Computed values

transition-state theory on rev-vdW-DF2//r2SCAN+rVV10 run on a-SiO₂ slab with 4.1 surface OH per nm², reaction OH* + triazole → C2H2N3* + H2O (triazole = 1,2,4-triazole), at a gas pressure of 10 Pa, in a 1.45 nm² simulation cell (remark: this method missed its lab check on sticking probabilities; one patch of a glass that a learned potential made; the slab has a lower form) finished: log10 of the net rate per site in s⁻¹ at 150 °C, for this reaction in the absence of competing ones = -5.0, log10 of the net rate per site in s⁻¹ at 250 °C, for this reaction in the absence of competing ones = -4.1, log10 of the net rate per site in s⁻¹ at 350 °C, for this reaction in the absence of competing ones = -3.7, log10 of the net rate per site in s⁻¹ at 450 °C, for this reaction in the absence of competing ones = -3.4